Computed values

* low-density amorphous structure of InGaZnO₄ at 5.53 grams per cubic centimetre, O atom (bonded to 2 In, 1 Ga and 1 Zn at 1.92 to 2.18 Å), sample 2, generated by quenching, no defect introduced: LAK on r2SCAN geometries (remark: such values missed their lab check; a learned potential made the glass) ¹⁷O QCC (C_Q) -2.29 MHz